DFT results

Calculations on the reaction Si-CH3 + H2S → Si-SH + CH4 of one molecule with one Si-CH3 bond in hydrogenated amorphous silicon carbide (a-SiC:H, 42 at.% H, Si₄₀C₄₄H₆₀ cell) (d(Si–C) = 1.89 Å, bond selected for a low-lying product, attacked Si 4-fold coordinated by C, leaving C bonded to 3 H and 1 Si, angles 104°, 109°, 122° to the bond) with r2SCAN on r2SCAN+rVV10 geometries (remark: the same calculation in r2SCAN+rVV10 missed its lab check on reaction energies; the glass is a bond-switching model) yield a net reaction energy (zero at infinitely separated molecule and glass, byproduct evolved as free gas, exothermic negative) of -0.92 eV.
Calculations on the reaction BH2Cl* → BH2* + Cl* on Rh(100) with rev-vdW-DF2 (remark: not checked against measurements) yield an energy change of the surface reaction, each species adsorbed on its own of -1.20 eV.
With RPBE//rev-vdW-DF2, we obtain for the reaction N2H4* + Br* → NH2NH* + HBr* on Mo/N-terminated β-Mo2N(001) (remark: not checked against measurements) an energy change of the surface reaction, each species adsorbed on its own of 1.46 eV.
Calculations on CH₂N* → HCN* + H* on the Al-terminated D0₂₃ ZrAl₃(110) surface with optB88-vdW//rev-vdW-DF2 (remark: not checked against measurements) yield an energy change of the surface reaction, each species adsorbed on its own of 0.66 eV.
Calculations on the reaction Br* + H* → HBr (ligand's removal by adsorbed hydrogen; following HBr → Br* + H*) on bare Al(111) (1.10 nm² cell) with RPBE//r2SCAN+rVV10 (remark: not checked against measurements) yield a ΔE_rxn (separated products) of 0.80 eV, a reaction energy with products still adsorbed of 0.80 eV and an E_des of the gaseous product of 0.00 eV.
Calculations on the reaction Hf-O + H2 → Hf-H + H-O of one molecule with one Hf-O bond in amorphous phase of Hf₂Si₂O₅N₂ (minimum over the sampled bonds of this type) with r2SCAN+rVV10 (remark: this method missed its lab check on reaction energies; a learned potential made the glass; the search is unsure in glasses with a metal) yield a net reaction energy E_rxn (reference: molecule in vacuum and empty glass matrix, negative values favorable) of -0.28 eV.
Calculations on the dissociation of adsorbed RuO₂ into adsorbed RuO and O on the Al/Ru-terminated RuAl(110) surface with rev-vdW-DF2 (remark: this method puts whole depositions too far uphill) yield an energy change of the surface reaction, each species adsorbed on its own of -0.22 eV.
Calculations on the reaction GeH3SiH3(g) → GeH3* + SiH3* (dissociative adsorption) at neighbouring atoms of two dimers in one row (bare Si and bare Si) on otherwise H-terminated Si(001)-(2×1) (slab model with a 2.36 nm² lateral cell) with r2SCAN+rVV10 (remark: not checked against measurements; other bonds change too; the product isn't quite the equation's) yield a product energy referenced to the separated reactants of -1.33 eV.
With optB88-vdW//rev-vdW-DF2, we obtain for HCOOH* → HCOO* + H* on Ru(0001) precovered with 5.9 CH₃/nm² (slab area 1.02 × 10⁻¹⁴ cm² per cell) (remark: not checked against measurements) an energy change of the surface reaction, each species adsorbed on its own of -1.37 eV.
With r2SCAN+rVV10, we obtain for the reaction SiCl3* → SiCl2* + Cl* (further dissociation; following Si2Cl6 → SiCl3* + SiCl3*; the grafted Si is bonded to one N of the surface; SiCl3 = trichlorosilyl) on bare beta-Si₃N₄(0001) (slab model with a 1.50 nm² lateral cell) (remark: not checked against measurements; the starting surface has a lower form) a ΔE to the best-site product found of -0.67 eV.
Calculations on the reaction Hf(MeCp)* → Hf(cyclo[C(CH2)CHCHCHCH])* + H* on Hf/N-terminated HfN(100) with RPBE//rev-vdW-DF2 (remark: this method puts whole depositions too far uphill) yield an energy change of the surface reaction, each species adsorbed on its own of -0.13 eV.
Calculations on the reaction Si-O + HCl → Si-Cl + H-O of one molecule with one Si-O bond in amorphous HfSiO4 (at one 1.65 Å bond picked as typical, with the attacked Si bonded to 4 O, and the leaving O to 1 Si and 2 Hf at angles of 125° and 137° to the bond) with rev-vdW-DF2 on r2SCAN+rVV10 geometries (remark: the same calculation in r2SCAN+rVV10 missed its lab check on reaction energies; a learned potential made the glass; other bonds change too; the search is unsure in glasses with a metal) yield a net reaction energy E_rxn (reference: molecule in vacuum and empty glass matrix, negative values favorable) of 0.96 eV.